First-principles data

Sr$_4$Pt$_2$Cd$_6$Al$_5$Ga$_3$ (Fmm2, orthorhombic) by MS1 (remark: doubtful: it includes the strain energy of another functional's geometry) → formation energy -0.41 eV per atom
InGa$_5$Se$_5$S (Cm, monoclinic), neutral Se vacancy defect (site 1 of 5), pure-element reservoirs, 36-atom supercell by PET-OMAD-S+D3(BJ) (machine-learned potential) → formation energy 2.76 eV
Cs$_2$TaBr$_3$ClI$_2$ (Fmm2, orthorhombic) by HSE (remark: doubtful: a missing or small moment may come from starting with too little spin, or none) → calculated band gap 0.00 eV
PbCd$_2$STe$_2$(11$\bar{2}$0) (P3m1, trigonal), 11.7 Å slab by sX-LDA → electron affinity 3.62 eV